Calculated properties

HSE06 hybrid DFT gives Pt$_3$Sn$_4$(110) surface (C2/m) (thickness t = 8.0 Å) a density of states within about 0.2 eV of the Fermi level of 0.423 states/eV per atom.
HSE06 hybrid DFT gives Pb$_2$Mg$_2$As$_2$O$_8$ClF (C2) a mean electron mass of 1.30 electron masses.
HSE06 hybrid DFT predicts that a (100) film of BaPdSn3 (about 10 Å thick) has a work function of 3.8 eV.
PET-OMat-S+D3(BJ) (machine-learned potential) predicts that ordered In$_{0.2}$Al$_{0.8}$As$_{0.6}$Sb$_{0.4}$ (Cm) has a volume of 26 Å³ per atom.
DFT-LDA gives Hf$_2$AlSi$_2$(100) surface (Immm) (thickness t = 5.7 Å) a density of states within about 0.2 eV of the Fermi level of 0.875 states/eV per atom.
DFT (PBEsol) gives Mn substituting for Ir in CeIrIn5 (P4/mmm) (1 in 4) a substitution energy of 1.5 eV.
TM gives a lead substitutional on aluminum (Pb$_{\mathrm{Al}}$) in γ-titanium aluminide (P4/mmm) (substitution level 1/16) a density of states within about 0.4 eV of the Fermi level of 0.842 states/eV per atom.
r2SCAN+SOC predicts that LaPtBN(100) surface (P4/nmm) (thickness t = 5.7 Å) (remark: doubtful: it includes the strain energy of another functional's geometry) has a surface energy of 1.7 J/m².
vdW-DF3-opt2 predicts that ZnInGa (P4/nmm) has a volume of 20 Å³ per atom.
HSE06 hybrid DFT predicts that a neutral In vacancy (site 1 of 4) in ZnIn5Te8 (C2) (28-atom cell) has a density of states within about 0.4 eV of the Fermi level of 0.242 states/eV per atom.
MS-B86bl predicts that Cd$_3$Zn$_4$O$_7$ (Cm) has a theoretical widest gap near the Fermi level of 0.249 eV and a theoretical gap between filled and empty levels of 0.249 eV.
DFT (PBEsol) predicts that Sc$_5$SiTe$_4$(100) surface (I4/m) (thickness t = 9.1 Å) has a surface energy of 0.9 J/m².
r2SCAN meta-GGA predicts that Si substituting for Bi (4-fold site) in Ba2Pd4SbBi3 (C222) (1 in 9) has a density of states within about 0.4 eV of the Fermi level of 0.489 states/eV per atom.
HSE06 hybrid DFT predicts that ZrWAg (P4/nmm) has a theoretical band gap of 0.0 eV.
r2SCAN meta-GGA gives LaAuS$_2$ (Pmma) a theoretical widest gap near the Fermi level of 0.282 eV and a theoretical gap between filled and empty levels of 0.282 eV.
r2SCAN+rVV10 predicts that Ca$_2$MgPd$_2$(100) surface (Immm) (thickness t = 10.8 Å) has a density of states within about 0.2 eV of the Fermi level of 0.464 states/eV per atom.